Calculated properties

Q: What does HSE06 give for the Si-for-Al substitution at a threefold Al bonded to three N, close to the interface between Si3N4 and the polar faces of Al0.25Ga0.75N (0.7 Å inside Al0.25Ga0.75N from interface 1, where its (0001) metal face meets Si3N4) (remark: one site in one model; the defect moves or rebonds away from this site; this method missed its lab check)?
A: The E_t − E_v (+2/+1), Al0.25Ga0.75N is 2.22 eV.

Task: estimate the HISS result for V_Ga near the interface of SiO2 on the polar faces of Al0.25Ga0.75N (depth 5.8 Å into Al0.25Ga0.75N from interface 1 (metal-face Al0.25Ga0.75N(0001)/SiO2 interface), bonded to 4 N) (remark: one site in one model; not converged with the cell's size; an unsure charge correction; the same calculation in HSE06 missed its lab check).
Answer: E_t − E_v (-1/-2), Al0.25Ga0.75N 2.17 eV and E_t − E_v (-2/-3), Al0.25Ga0.75N 2.63 eV